Crystal  Case  Theory  Remark  Result
second intermediate in the aqueous cleavage of the Si-O bond of Si(NH2)3-OSiH3 (a cluster model of silicon oxynitride) by H2PO4⁻  3 further explicit waters, etchant at 1 mol/L, associative path; at this point: adduct  B3LYP-D4/C-PCM  -  length of the Si–O bond to the leaving group 1.651 Å
Ru(0001), with a quarter layer of O in hcp hollows (2×2)  surface Ru atom (bonded to 9 Ru, and to N of the adsorbate; 1.1 Å below the adsorbate-free surface's top heavy atom; one of 2 alike) beside intact adsorbed Mo(NtBu)2(NMe2)2, coverage 0.57 per nm²  RPBE ΔSCF on r2SCAN+rVV10 geometries  its lab check passed, but had no case like this  Ru 3d5/2 core-level binding energy relative to E_F (calibrated against one experimental peak) 279.71 eV; XPS chemical shift of Ru 3d5/2 from the substrate component -0.29 eV
zircon (ZrSiO₄)  La atom occupying a Zr lattice site, charge +1, spin 1, about C1 symmetry, nucleus: O with 1 Si at 1.60 Å, 1 Zr at 2.14 Å and 1 La at 2.44 Å, 2.43 Å from the atom with the most spin  HSE06  the defect's images may have set the spin's place  p-projected spin magnetization within the atom's PAW sphere 0.074 electrons
anatase TiO₂  Ca atom occupying a Ti lattice site  DD-RSH-CAM  a charge may not be stable  acceptor ionization energy (-/0) 1.85 eV; (-/0) thermodynamic transition level below the conduction band edge 2.81 eV
pristine Mo(110)  surface Mo atom (bonded to 10 Mo, and to Al of the adsorbate; level with the adsorbate-free surface's top heavy atom) beside intact adsorbed AlHMe2, surface coverage 0.89 nm⁻²  r2SCAN on r2SCAN+rVV10 geometries  partly dissociated, with a bond stretched by over 18%; at best metastable, as a reacted form is lower  Mo Bader charge (ground state) -0.17 e; final-state partial charge on Mo from Bader analysis, including the charge of the core hole -0.63 e
amorphous Ga-Zn oxide (Ga:Zn = 1:5)  Zn atom (bonded to 4 O; 3.35 Å from the defect) at an O vacancy holding two H (charge 0; as two H on metals; the missing O was bonded to 2 Ga and 1 Zn; nearest metals Ga at 1.8 Å, Zn at 2.0 Å, Ga at 2.8 Å, Zn at 3.2 Å and Zn at 3.3 Å)  LAK on r2SCAN geometries  such values missed their lab check; a learned potential made the glass; includes a lasting rearrangement of the glass  C_Q(⁶⁷Zn) -19.3 MHz
Mo at the Σ9 (114)[1-10] symmetric tilt grain boundary in fcc Rh  substituting for Rh 1.1 Å from the boundary plane, one solute atom per 1.23 nm²  r²SCAN  this method missed its lab check  energy change on moving the solute from a substitutional site in bulk Rh to the segregation site -0.22 eV
Ti₅₄Al₃₆C₁₀ in the amorphous state  prepared by melt quenching, static atoms  LDA + Kubo-Greenwood on PBEsol geometries  the same calculation in r2SCAN missed its lab check on glasses; some light atoms bonded to each other; a learned potential made the glass  resistivity at 0 K 197 μΩ cm
amorphous Ga-Zn oxide (Ga:Zn = 1:1)  O atom (bonded to 2 Ga and 2 Zn; 2.84 Å from the defect) at an O vacancy (charge 0; the missing O was bonded to 1 Ga and 2 Zn; nearest metals Ga at 1.5 Å, Zn at 1.6 Å, Zn at 1.8 Å, Zn at 2.9 Å and Zn at 3.8 Å)  r²SCAN  not checked against measurements; a learned potential made the glass; with the core hole its sign may differ  initial-state O 1s core-level binding energy shift relative to the O average in the defect-free film 0.41 eV; initial-state ΔBE(O 1s) vs. the same atom without the defect -0.12 eV
polar o-phase (Pca21) Hf₀.₅Zr₀.₅O₂ (011) film with 12 layers of metal ions and vacuum on both sides  polarization along c, alternating Hf and Zr planes, 1 F⁻ adsorbed on the positive surface and as many O replaced by F on the negative surface per 37 Å² cell  one-shot HSE06 on r2SCAN+rVV10 orbitals and geometries  not checked against measurements; the bare film is only metastable  ΔE per added surface charge pair vs. the bare slab (HF consumed, H₂O released, ΔE < 0 is favorable) -4.637 eV; ionization energy shift with respect to the bare film (referenced to the bulk band edge, average of both faces) 1.10 eV
initial complex formed between MoOCl₃F and HF in the gas phase before protolytic cleavage to MoOCl₂F₂ and HCl  total electron spin 0  ωB97M-V//ωB97X-D3(BJ)  not checked against measurements  enthalpy relative to the separated reactants at 298 K -29.2 kJ mol⁻¹
(100)-oriented Si₀.₅Ge₀.₅ in the 2×1 dimer reconstruction with one chemisorbed Cl at every dimer atom  C atom (in C4H10Ga; bonded to 2 H, C and Ga; one of 2 alike) of reacted GaEt3 (split into C4H10ClGa (with Cl from the slab, on Cl) and C2H5 (on Ge)), surface coverage 0.82 nm⁻²  HSE06 ΔSCF on r2SCAN+rVV10 geometries  its lab check passed, but had no case like this; one random arrangement of the alloy; other products may be lower  C 1s core-level binding energy (CLBE, from the surface's pre-adsorption vacuum level, aligned to one measured peak) 289.17 eV
[Mg(C₂H₃O₂)(OH)(H₂O)₄] dissolved in water  octahedral, singlet, ligand bound by 1 carboxyl O; ligand, in any protonation state: acetate  ωB97M-V/SMD//B3LYP-D4 with no outer waters  -  E_HOMO -9.830 eV; LUMO energy (may be a diffuse state) 0.598 eV; implicit-solvent free energy of solvation -151.5 kJ mol⁻¹; electric dipole moment 5.15 D
layered hexagonal (held flat) GaN with Zn on 16.7% of the cation sites and Si on 16.7% of the cation sites  clamped to the wurtzite phase's (0001) plane at +2% biaxial strain, one quasi-random Ga32Zn8Si8N48 cell  r²SCAN  not checked against measurements  lattice parameter a 3.218 Å; lattice constant c 4.861 Å
monoclinic ZrO₂  Mg–N complex (Mg(Zr)–N(O)), charge +2, at a 3-fold site of O, C1 symmetry, local vibrational mode: the 2nd highest of 2, an asymmetric O-N-O stretch  PBEsol at r2SCAN's lattice  its lab check passed, but had no case like this  harmonic frequency ω 929 cm^-1
clean rutile SnO₂(110)  ordered monolayer of the sulfonic acid C10H5F17O3S (R-SO3H → RSO3* + H*, R = 1H,1H,2H,2H-perfluorodecyl, H* on a surface anion), Γ = 1.86 molecules nm⁻², 2/cell  optB88-vdW on rev-vdW-DF2 geometries  this kind of calculation missed its lab check; sensitive to the slab's thickness; such changes were mostly too negative  change in work function after coating, taken as the vacuum-level step with band bending neglected -0.76 eV
cubic Y₂O₃  F–N complex (F(O)–N(O)), charge 0, atom: F with 4 Y at 2.31 to 2.52 Å, 4 O at 2.88 to 2.99 Å and 1 N at 2.99 Å, part of the defect  r2SCAN ΔSCF  such values missed their lab check, which had only other elements  ΔE_B(F 1s) relative to F_O (q = +1) -0.45 eV; initial-state contribution to the F 1s core-level shift relative to substitutional F on the O site in charge state +1 -0.41 eV; final-state contribution to the F 1s core-level shift relative to F on the O site in charge state +1 -0.04 eV
an α-In2Se3-type monolayer of GaInSeTe2 (Te-Ga-Se-In-Te from the bottom)  relaxed from a polar start, fourfold metal below and sixfold above  r2SCAN+rVV10  not checked against measurements  thickness t between the top and bottom planes of atoms 6.71 Å; central-anion displacement above the metal mid-height 0.344 Å; vertical electric polarisation P_2D (upwards taken as positive) -10.12 pC/m; electrostatic potential offset of the upper vacuum from the lower vacuum -1.143 V
single-layer HfSe₂ stacked on polar single-layer Ga₂Se₃ with the α-In₂Se₃ structure  1×1 HfSe₂ on the tetrahedral side of a 1×1 polar layer strained to match, P toward HfSe₂  rev-vdW-DF2  not checked against measurements; rough, as the gap is nearly or fully closed  electrostatic potential offset of the upper vacuum from the lower vacuum 0.818 V
single interstitial Ca atom in a-SiOCN:H with 11% H  charge state 0, ground-state site in each structural model, averaged over models  PBEsol on r2SCAN geometries  not checked against measurements; the glass is a bond-switching model  solution energy relative to bulk Ca -1.37 eV; solution energy with a gas-phase Ca atom as reference -3.48 eV
Y-doped zinc-blende ZnO (8.33% of cation sites) with 4.17% compensating cation vacancies  fully relaxed, single Zn₄₂Y₄O₄₈ SQS  r²SCAN  not checked against measurements  lattice parameter a 4.561 Å
an extra Fe atom in organosilicate glass (SiCOH) with one methyl group to each Si  charge +1, Fermi level at mid-gap, mean over cells' lowest sites  DD-PBE0 on r2SCAN geometries  not checked against measurements; the glass is a bond-switching model  solution energy with a gas-phase Fe atom as reference -1.02 eV
Ni(EtCp)2 adsorbed on Al/Ni-terminated NiAl(110) precovered with 4.9 C2H5 per nm²  1.64 nm² cell  rev-vdW-DF2  -  longest C–C bond in the adsorbed species 1.53 Å; r_max(Ni–C), adsorbate-internal bonds 2.17 Å
the reaction Co(iPr-amd)2(g) + 8 O3(g) → Co(s) + 12 CO2(g) + 4 HCN(g) + 15 H2(g)  iPr-amd: N,N'-diisopropylacetamidinate  ωB97M-V with measured sublimation enthalpies  this method missed its lab check  heat of reaction at 298 K (ΔH) -55.41 eV